First-principles data

hexagonal WSi2 (space group P6222), (0001) surface, 11.0 Å film by r²SCAN → work function 4.2 eV; vs measured: WSi2 (I4/mmm): work function 4.62 eV
eta-Ni3Ti, (0001) face, 6.2 Å thick by GGA-PBEsol → work function 5.0 eV
dichromium carbide (space group P-3m1), (10-10) face, 12.1 Å thick by GGA-PBEsol (remark: doubtful) → work function 3.7 eV
PtSiV, thin film exposing the (110) face, thickness: approx. 8 Å, indexing: ordered cell, substitution: Nb for outermost Si by vdW-DF-C09 → work function 4.0 eV
Co3Pd2, thin film exposing the (001) face, thickness ≈ 8 Å, indexed as {210} in the underlying cubic cell, Cu substituted for the outermost Pd by GGA-PBEsol → work function 4.5 eV
TaB (space group Cmcm), (001) surface, 6.3 Å film by GGA-PBE → work function 3.6 eV; vs measured: TaB (Cmcm): work function 2.89 eV
zirconium monosulfide (space group P63/mmc), (10-10) face, 11.6 Å thick by GGA-PBEsol → work function 3.8 eV
GePt2Si, thin film exposing the (001) face, thickness: approx. 7 Å, indexing: ordered cell, substitution: Pb for outermost Ge by r²SCAN+rVV10 → work function 4.4 eV